Calculated properties

AlIn2Sc2N5 [R-3m] / HSE06 / ΔH_f -0.91 eV per atom
Bi4SSeTe4 [Cm] / PBEsol+D3(BJ) / ΔH_f -0.30 eV per atom
LuOI (lutetium oxide iodide) [P4/nmm] / rev-vdW-DF2 / ΔH_f -2.92 eV per atom
TlRbK2I4 [P2/m] / PET-OMat-S (machine-learned potential) / ΔH_f -1.40 eV per atom
Hf3ZrO2S2 [P3m1] / r2SCAN / ΔH_f -1.89 eV per atom
BaCuAgSnS3Se [P1] / PBEsol / ΔH_f -0.78 eV per atom
ZrHf3Ge4Sb4 [I4mm] / r2SCAN / ΔH_f -0.55 eV per atom
GaZn2LiSe4 [I-42m] / SevenNet-l3i5 (machine-learned potential) / ΔH_f -0.81 eV per atom
SnCuSb2 [Cmmm] / LDA / ΔH_f 0.17 eV per atom
Zn2Ni3Mo [P4/mmm] / PET-OMat-S (machine-learned potential) / ΔH_f -0.18 eV per atom
Sn9Si [R3m] / LDA / ΔH_f 0.05 eV per atom
Fe3O4 (ferrosoferric oxide) [Fd-3m] / LDA (remark: doubtful: it includes the strain energy of another functional's geometry) / ΔH_f -1.49 eV per atom [measured: formation enthalpy = -1117 kJ/mol (cubic, 293 K)]
Bi2Ag2RbK3 [Pm] / HSE06 / ΔH_f -0.39 eV per atom
Ca4ClF3At4 [I-42m] / r²SCAN+D3(BJ)-ATM / ΔH_f -2.83 eV per atom
YSc2 [I4/mmm] / OFR2 / ΔH_f 0.07 eV per atom
BeLiAs [P6_3mc] / r²SCAN+D4 / ΔH_f -0.56 eV per atom